First-principles data

As₂OSeS (space group P1), -2.4% biaxial strain in the (010) plane / PET-MAD-S 1.6+D3(BJ) (machine-learned potential) / lowest Γ-point phonon frequency excluding acoustic modes (imaginary reported as negative) 44.20 cm⁻¹
Ti2Nb2C3N (space group Cmmm) / GGA-PBEsol / lowest Γ-point phonon frequency excluding acoustic modes (imaginary reported as negative) 162.9 cm⁻¹